DFT results

| compound | space group | method | remark | atomic volume [Å³/atom] |
|---|---|---|---|---|
| Pb4CdS5 | I4 | DFT-PBEsol | - | 25 |
| NbW | P4/mmm | PET-OMAD-S (machine-learned potential) | - | 17 |
| SrAg2SiO3Se | P1 | DFT-PBEsol | doubtful: it relaxed to a cell whose proportions differ from the given one's by over 8% | 17 |
| Mo2STe3 | P3m1 | rev-vdW-DF2 | - | 23 |